Calculations on orthorhombic Al3Nb12V (Pmmm) with r2SCAN yield an average vanadium spin moment with its induced spin polarisation included of 0.87 μB. Calculations on monoclinic Cr2CsO8Sn (C2/m) with r2SCAN yield an average chromium spin moment with its induced spin polarisation included of 0.50 μB. Calculations on triclinic C2CoO6Sr (P-1) with r²SCAN+U yield an average cobalt spin moment with its induced spin polarisation included of 3 μB. Calculations on cubic BaF12Pd4 (Im-3m) with r2SCAN yield an average palladium spin moment with its induced spin polarisation included of 1.02 μB. With r2SCAN, we obtain for orthorhombic CrMnRb2S4 (Fddd) an average manganese spin moment with its induced spin polarisation included of 4.55 μB and an average chromium spin moment with its induced spin polarisation included of 1.57 μB. With r2SCAN, we obtain for orthorhombic FeNbO4 (Pnc2) an average iron spin moment with its induced spin polarisation included of 4.87 μB. With r²SCAN+rVV10, we obtain for triclinic Br7OsTl3 (P1) an average osmium spin moment with its induced spin polarisation included of 2 μB. With r²SCAN+rVV10, we obtain for ZnMnCr4Te8 (F-43m) an average manganese spin moment with its induced spin polarisation included of 5 μB and an average chromium spin moment with its induced spin polarisation included of 3 μB. With r2SCAN, we obtain for WFeRuZn (F-43m) (remark: With all its spins parallel, the crystal lies 92 meV per spin above this order in r2SCAN, which is far less than in the model. So its spins don't follow the model, and none of these values can be relied on) an average iron spin moment with its induced spin polarisation included of 1.68 μB. Calculations on CoSO4 (P3121) with r²SCAN+U yield an average cobalt spin moment with its induced spin polarisation included of 3 μB. Calculations on triclinic CoFeO7P2 (P1) with r²SCAN+U yield an average cobalt spin moment with its induced spin polarisation included of 3 μB and an average iron spin moment with its induced spin polarisation included of 4 μB. Calculations on trigonal Cs3GdO8V2 (P-3m1) with r2SCAN yield an average gadolinium spin moment with its induced spin polarisation included of 7 μB.